DFT results

amorphous InGaZnO4 of low density (5.53 g/cm³), O atom (neighbours Ga at 1.81 Å (which has 4 O), Ga at 1.83 Å (4 O); 2.63 Å from the defect) at an O vacancy holding one H (charge +1; as H on metal; the missing O was bonded to 1 In, 2 Ga and 1 Zn; nearest metals Ga at 1.7 Å, In at 2.5 Å, Ga at 2.6 Å, Zn at 2.7 Å and Ga at 3.4 Å) | r²SCAN (remark: not checked against measurements; a learned potential made the glass; without the cell's charged background, about 0.2 eV higher per unit of positive charge; with the core hole its sign may differ) | initial-state contribution to the O 1s binding energy shift from the average over O atoms in the defect-free film: -0.63 eV | O 1s BE shift (initial state only, same atom, defective minus pristine): -0.62 eV